monoclinic CdHgMgTe3 (Cm, no. 8) by r2SCAN -> hole eff. mass (directional harmonic avg.) 0.254 m_e